We ran DFT (r2SCAN) on ErNiB$_{4}$(211) surface [Pbam, #55] (top layer ErNiB$_{4}$, then ErNiB$_{4}$) and found that its workfunction is 4.04 eV.

We ran DFT (r2SCAN) on MnAu$_{2}$(101) surface [I4/mmm, #139] (top layer Au, then Mn) and found that its workfunction is 4.66 eV.

When NbSe$_{3}$(10$\bar{1}$) surface [P2$_{1}$/m, #11] (top layer Se, then 2 Se) is calculated with r2SCAN+rVV10, the workfunction is 4.75 eV.

We ran DFT (r2SCAN) on SrSi$_{2}$(210) surface [P4$_{3}$32, #212] (top layer Si, then Si and Si) and found that its workfunction is 3.58 eV.